First-principles data

Calculations on the reaction N-H* + HfCl4 → N-HfCl3* + HCl at a full inhibitor layer of pivalic acid (bound by tBuCOOH + NH2* → C5H9O2* + NH3; 3.4 per nm²), less one molecule per cell, on a-Si3N4 with 4.3 NH2/nm² and 4.3 NH/nm² (1.16 nm² periodic slab model) with rev-vdW-DF2//r2SCAN+rVV10 (remark: not checked against measurements; from a constrained structure, not a true saddle; its edge-sharing tetrahedra may be unusually reactive; one patch of a glass that a learned potential made; the slab has a lower form; the true top may be higher) yield an apparent barrier (transition state vs. separated reactants) of 0.76 eV, a surface reaction barrier starting from the adsorbed state of 1.80 eV and a change in transition-state energy due to the inhibitor (inhibited − uninhibited, most favorable site on each) of 1.83 eV.

With optB88-vdW//r2SCAN+rVV10, we obtain for the reaction Mo(cht)(CO)3 → Mo(cht)(CO)2* + CO* (Mo(cht)(CO)3 = tricarbonyl(cycloheptatriene)molybdenum) at a full inhibitor layer of bis(dimethylamino)dimethylsilane (bound by SiMe2(NMe2)2 → SiC6H17N2* + ½ H2; 2.0 per nm²) on bare Mo(110) (1.54 nm² cell) (remark: not checked against measurements; the inhibitors move aside, over an unknown barrier; the top may be a constrained point on the way into the layer) an apparent barrier (transition state vs. separated reactants) of 0.23 eV and a change in transition-state energy due to the inhibitor (inhibited − uninhibited, most favorable site on each) of 4.87 eV.

With rev-vdW-DF2//r2SCAN+rVV10, we obtain for the reaction O-H* + GeH4 → O-GeH3* + H2 on amorphous SiO2 surface with an OH density of 4.1 nm⁻² (1.45 nm² periodic slab model) (remark: r2SCAN+rVV10 missed its lab check on barriers; one patch of a glass that a learned potential made; the slab has a lower form) an apparent barrier (transition state vs. separated reactants) of 1.29 eV.

With r2SCAN+rVV10, we obtain for the reaction Ru(EtCp)(dmpd) → Ru(EtCp)* + dmpd* (Ru(EtCp)(dmpd) = (2,4-dimethylpentadienyl)(ethylcyclopentadienyl)ruthenium) at a full inhibitor layer of trimethoxy(propyl)silane (bound by Si(nPr)(OMe)3 → SiC5H13O2* + CH3O*; 1.7 per nm²) on bare TiN(100) surface (1.78 nm² periodic slab model) (remark: not checked against measurements; a structure isn't fully relaxed; from a constrained structure, not a true saddle) an apparent barrier (transition state vs. separated reactants) of 4.53 eV and a change in transition-state energy due to the inhibitor (inhibited − uninhibited, most favorable site on each) of 4.44 eV.

Calculations on the reaction AlEt3 → AlEt2* + Et* (AlEt3 = triethylaluminium) at a full inhibitor layer of (dimethylamino)trimethylsilane (bound by SiMe3(NMe2) → SiC5H14N* + ½ H2; 2.0 per nm²) on clean W(110) surface (1.48 nm² periodic slab model) with r2SCAN+rVV10 (remark: not checked against measurements; the top may be a constrained point on the way into the layer) yield an apparent barrier (transition state vs. separated reactants) of -0.11 eV and a change in transition-state energy due to the inhibitor (inhibited − uninhibited, most favorable site on each) of 2.60 eV.

With optB88-vdW//r2SCAN+rVV10, we obtain for the reaction [C2F3O2]* + Hf(NMe2)4 → NMe2* + [C2F3O2]Hf(NMe2)3* (Hf(NMe2)4 = tetrakis(dimethylamido)hafnium) at a full inhibitor layer of CF3COOH (bound by CF3COOH → C2O2F3* + ½ H2; 6.1 per nm²) on clean Cu(111) surface (1.48 nm² periodic slab model) (remark: not checked against measurements; a lower path may exist; from a constrained structure, not a true saddle) an apparent barrier (transition state vs. separated reactants) of 3.79 eV.

With rev-vdW-DF2 on r2SCAN+rVV10 geometries, we obtain for the reaction Si-C + NH3 → Si-NH2 + H-C of one molecule with one Si-C bond in non-crystalline SiC hydrogenated to 42 at.% H (cell formula Si40C44H60) (mean of representative bonds, n = 3) (remark: barely checked against measurements; the glass is a bond-switching model; probably about 0.2 eV too low, to judge by coupled cluster on molecules) a reaction barrier measured from the free molecule and the empty glass of 3.60 eV and an activation barrier ΔE‡ referenced to the molecule's most stable precursor state at the bond of 3.01 eV.

With optB88-vdW//r2SCAN+rVV10, we obtain for the reaction [C2H3O2]* + HfCp(NMe2)3 → NMe2* + [C2H3O2]Hf(C5H5)(NMe2)2* (HfCp(NMe2)3 = (cyclopentadienyl)tris(dimethylamido)hafnium) at a full inhibitor layer of acetic acid (bound by AcOH + OH* → C2H3O2* + H2O; 6.7 per nm²), less one molecule per cell, on amorphous HfO2 surface with an OH density of 6.7 nm⁻² (1.19 nm² periodic slab model) (remark: not checked against measurements; one patch of a glass that a learned potential made) an apparent barrier (transition state vs. separated reactants) of 1.59 eV, a surface reaction barrier starting from the adsorbed state of 2.60 eV and a reaction energy with the products still adsorbed, referenced to the separated reactants of 0.99 eV.

Calculations on the reaction Hf(OiPr)4 → Hf(OiPr)3* + OiPr* (Hf(OiPr)4 = tetraisopropoxohafnium) at a full inhibitor layer of butanethiol (bound by BuSH → C4H9S* + ½ H2; 5.7 per nm²) on bare Ru(0001) (1.57 nm² cell) with optB88-vdW//r2SCAN+rVV10 (remark: not checked against measurements; a surface atom is drawn up, over an unknown barrier; from a constrained structure, not a true saddle; its electronic state is in doubt) yield an apparent barrier (transition state vs. separated reactants) of 6.97 eV, a surface reaction barrier starting from the adsorbed state of 8.09 eV and a change in transition-state energy due to the inhibitor (inhibited − uninhibited, most favorable site on each) of 9.30 eV.

Calculations on the reaction HfCp(OMe)3 → Hf(C5H5)(OMe)2* + OMe* (with one of the surface's OH pulled off it and onto the Hf; HfCp(OMe)3 = (cyclopentadienyl)trimethoxohafnium) on hydroxylated m-ZrO2(-111) with 4.5 bridging OH/nm² (1.33 nm² periodic slab model) with ωB97M-V//r2SCAN+rVV10 (remark: r2SCAN+rVV10 missed its lab check on barriers) yield an apparent barrier (transition state vs. separated reactants) of -2.54 eV.

With rev-vdW-DF2//r2SCAN+rVV10, we obtain for the reaction O-H* + WF6 → O-WF5* + HF at a full inhibitor layer of bis(dimethylamino)dimethylsilane (bound by SiMe2(NMe2)2 + H* → SiC4H12N* + C2H7N; 1.8 per nm²) on amorphous Al2O3 surface with an OH density of 7.2 nm⁻² (1.11 nm² periodic slab model) (remark: not checked against measurements; one patch of a glass that a learned potential made; the slab has a lower form; the top may be a constrained point on the way into the layer) an apparent barrier (transition state vs. separated reactants) of 0.27 eV and a change in transition-state energy due to the inhibitor (inhibited − uninhibited, most favorable site on each) of 0.74 eV.

With r2SCAN on r2SCAN+rVV10 geometries, we obtain for the reaction P=O + HF → P(F)-OH of one molecule with one P=O bond in P2O5-SiO2 glass with an atomic ratio Si:P of 8:1 (model composition Si32P4O74) (for one 1.45 Å P=O bond chosen for a low-energy transition state, attacked P bonded to 4 O, double-bonded O to 1 P) (remark: barely checked against measurements; the glass is a bond-switching model; other bonds change too; probably about 0.2 eV too low, to judge by coupled cluster on molecules; the highest of 2 saddles) a reaction barrier measured from the free molecule and the empty glass of 0.12 eV and an activation barrier ΔE‡ referenced to the molecule's most stable precursor state at the bond of 0.63 eV.